Computed values

Compound; Symmetry; System; Method; Remark; Frequency of the lowest phonon-scattering resonance, sharp or broad, determined from scattering phase shifts [THz]
zinc-blende BP; F-43m; Ti on B's site, charge +1, Ti relaxed off the site; r2SCAN + T-matrix; not checked against measurements; 4.7
c-Si; -; Zn_i center, charge state q = 0; PBEsol (partly with r2SCAN force constants) + T-matrix; "not checked against measurements; from a small supercell, whose images affect the defect strongly"; 2.6
GaInZnO4; #160; Fe_Zn center, ordered cell, defect charge +1, 2S = 5; HSE06 (partly with r2SCAN force constants) + T-matrix; "not checked against measurements; the defect's scattering is probably a little low; a charged defect's resonance can depend on the cell's size; leaves out scattering by the defect's spin or reorientation; the real, disordered material conducts heat much less well"; 5.4
corundum-type Ga2O3; -; Mg_Ga center, q = +1; r2SCAN + T-matrix; "not checked against measurements; the defect's scattering is probably a little low; a charged defect's resonance can depend on the cell's size"; 7.4